DFT results

When Mg<sub>3</sub>ScAlN<sub>4</sub> (magnesium scandium aluminum nitride) (#14) is calculated with r²SCAN, the density ρ is 3.18 g cm⁻³, the energy above the lowest-energy combination of other phases is 16 meV atom⁻¹ and the E<sub>coh</sub> is 4.89 eV/atom.
When MoMn3As3 (C2/m) is calculated with r2SCAN+rVV10, the density ρ is 7.12 g cm⁻³, the energy above the lowest-energy combination of other phases is 25 meV atom⁻¹, the E<sub>coh</sub> is 4.03 eV/atom and the D(E<sub>F</sub>) is 0.41 per eV per atom.